DFT-r2SCAN predicts that TaIrSi (110) (No. 62) (8.1 Å film) has a WF of 4.5 eV. DFT-HSE06 gives LaPtGe2 (001) (No. 63) (6.6 Å film) a WF of 3.8 eV.